Calculated properties

| formula | space group | system | method | remark | result |
|---|---|---|---|---|---|
| intermetallic Sc2IrNi3 | R-3m | - | HSE06 | - | elastic constant C33 264.4 GPa; elastic constant C44 55.47 GPa; Poisson's ratio (Hill average) 0.344; longitudinal speed of sound in a polycrystal 5.305 km/s; transverse speed of sound in a polycrystal 2.588 km/s; elastic Debye temperature 357.6 K |
| HfSn2GeO8(100) slab | Cmmm | 9.9 Å slab | WC | doubtful: it includes the strain energy of another functional's geometry | surface energy 1.10 J/m² |
| strontium zirconium palladium telluride (SrZrPdTe3) | P2_1/m | (010) slab, 6.2 Å slab | r2SCAN | - | surface energy 0.71 J/m² |
| Y2SiSe | R-3m | (11-20) surface, 12.1 Å film | optB86b-vdW | - | work function 3.84 eV |
| Na3Sr2CaSb2Bi | Amm2 | - | PET-OMat-S (machine-learned potential) | - | formation energy -0.77 eV per atom |
| nickel thallium osmium oxide (NiTl2OsO6) | Fm-3m | - | HSE06 | not the ground state | theoretical gap between filled and empty levels 0.000 eV; largest spin moment on one atom 1.781 μB |
| intermetallic Gd2Pd6In | P-3m1 | - | MACE-MPA-0 (machine-learned potential) | - | shear modulus (Hill average) 22.62 GPa; Young's modulus (Hill average) 62.89 GPa; elastic constant C11 166.8 GPa; elastic constant C12 70.67 GPa; elastic constant C13 72.49 GPa; elastic constant C33 110.2 GPa |
| HfTi2O | Cmmm | (100) surface, 9.2 Å film | HSEsol+SOC | - | work function 4.12 eV |
| vanadium chromium manganese silicide (VCrMnSi) | F-43m | (110) slab, 4.0 Å slab | PBEsol+DMFT | - | largest lasting moment of a d shell in the paramagnet 1.950 μB; largest instantaneous moment of a d shell 2.766 μB |
| cadmium mercury sulfide (Cd3HgS4) | P-43m | - | TPSS | - | theoretical widest gap near the Fermi level 0.833 eV; theoretical gap between filled and empty levels 0.833 eV |
| cobalt hafnium germanide (Co2Hf3Ge4) | C2/m | - | r2SCAN | - | lowest optical phonon at the zone centre (negative if imaginary) 53.05 cm⁻¹ |
| intermetallic La4CoBi2 | I4/mmm | - | r2SCAN | - | density of states within about 0.2 eV of the Fermi level 0.702 states/eV per atom |
| francium chromium selenide (Fr2CrSe2) | Ibam | chromium-site bismuth, 1 out of 6 | r2SCAN | doubtful: it includes the strain energy of another functional's geometry | substitution energy 1.39 eV |
| Au9AgIn2 | P4/mmm | Ni substituting for Au (site 2 of 4), 1 in 18 | r2SCAN | - | substitution energy 0.23 eV |
| intermetallic Au3SnBi3(0001) slab | R-3 | 11.3 Å slab | HSE06 | doubtful: it includes the strain energy of another functional's geometry | surface energy 0.23 J/m² |
| Ba3Se2Po(11-20) slab | P-3m1 | 9.5 Å slab | r2SCAN+SOC | doubtful: it includes the strain energy of another functional's geometry | surface energy 0.57 J/m² |